Zn2PtNi5(101) [I4/mmm, tetragonal]; r2SCAN+rVV10; surface energy γ 2.04 J m⁻²
Ir2Mg3Ac4 [P2/m, monoclinic]; r2SCAN+rVV10; density ρ 7.70 g/cm^3; cohesive energy (E_coh) 4.36 eV per atom; total DOS at the Fermi energy 0.608 per eV per atom